(10-4) monoclinic As4Se4 surface (space group P21/c)
functional: r2SCAN+rVV10
surface formation energy: 0.20 J/m²

cubic Y2ZnS4 (space group Fd-3m)
functional: DFT-r2SCAN
E_form: -1.95 eV per atom

Sr4Bi6O19 (space group I23), interstitial Ni
functional: DFT-r2SCAN
Δμ_tot of the cell upon incorporation of a single Ni atom: 2 μB

triclinic IrNb9Se20 (space group P-1)
functional: r2SCAN+rVV10
interlayer sliding barrier: 2.53 meV/Å^2
interlayer slip barrier (harder-to-shear interface if there are two): 2.53 meV/Å^2

orthorhombic La4CoO8 (space group Cmmm)
functional: DFT-HSE06
calculated direct gap Eg^dir: 2.70 eV
crystallographic density Dx: 6.94 g/cc
decomposition energy (negative if stable): 111 meV atom⁻¹

Ca8InCr7F40 (space group P-1)
functional: r2SCAN+U
modulus of rigidity (G): 34 GPa
Young's modulus: 87 GPa

tetragonal PrFeGe3 (space group I4mm)
functional: DFT-r2SCAN
crystallographic density Dx: 7.29 g/cc
decomposition energy (negative if stable): 56 meV atom⁻¹
N(EF): 0.30 per eV per atom

hexagonal Hf2Ti3Ge3 (space group P63/mcm)
functional: DFT-r2SCAN
modulus of rigidity (G): 76 GPa
Young's modulus: 191 GPa

orthorhombic Ca2HfO4 (space group Pbca)
functional: r2SCAN+rVV10
mean atomic volume: 13.6 Å³ per atom

stannite Cu2ZnSiTe4 (space group I-42m)
functional: DFT-r2SCAN
surface energy γ of the (001) face with its energetically favored termination: 0.328 J/m²

PtTl3 (space group P6322)
functional: DFT-r2SCAN
mean atomic volume: 28.3 Å³ per atom

monoclinic Na4AlSnSi2O8(PO4) (space group Cc), NM calculation
functional: DFT-r2SCAN
mean atomic volume: 11.7 Å³ per atom

cubic MgRh3 (space group Pm-3m)
functional: DFT-r2SCAN
modulus of rigidity (G): 63 GPa
Young's modulus: 171 GPa

hexagonal BaPtSb (space group P-6m2)
functional: r2SCAN+rVV10
mean atomic volume: 29.3 Å³ per atom

Fe4Co5 (space group I4/mmm)
functional: r2SCAN+rVV10
modulus of rigidity (G): 125 GPa
Young's modulus: 312 GPa

trigonal Nd2Ni12Ge8H (space group P3m1), NM calculation
functional: DFT-r2SCAN
mean atomic volume: 13.3 Å³ per atom

tetragonal YPt2Al2 (space group I4/mmm)
functional: DFT-r2SCAN
total magnetic moment per atom: 0.00 μ_B/atom

KBaAsO4 (space group Pnma)
functional: DFT-r2SCAN
elongation of the Wulff shape: 1.032
flatness of the Wulff construction: 1.2
area fraction of the dominant facet family in the Wulff shape: 33 %
area-averaged γ of the equilibrium crystal shape (ECS): 0.55 J/m²
nanoparticle formation energy (size 5 nm): -2.225 eV per atom
equilibrium crystal shape (ECS) sphericity Ψ: 0.94

cubic BaSrZnWO6 (space group F-43m)
functional: DFT-r2SCAN
bulk modulus K: 148 GPa

ε-Ag3Sn (space group Pmmn), (001) surface, slab: large
functional: RPBE
RPBE adsorption energy of COOH: 0.15 eV
RPBE adsorption energy of HCOO: -0.66 eV
RPBE adsorption energy difference (COOH minus HCOO): 0.81 eV

trigonal Sr2CuIn3 (space group P3m1)
functional: r2SCAN+rVV10
total magnetic moment per atom: 0.00 μ_B/atom

hexagonal Pd7B3 (space group P63mc)
functional: DFT-r2SCAN
total magnetic moment per atom: 0.00 μ_B/atom

orthorhombic Hf3Bi2Sb (space group Cmcm)
functional: DFT-r2SCAN
bulk modulus K: 100 GPa

tetragonal BaCa(O2)2 (space group P4/mmm)
functional: DFT-r2SCAN
crystallographic density Dx: 4.57 g/cc
decomposition energy (negative if stable): 170 meV atom⁻¹
cohesive energy Ec: 4.52 eV per atom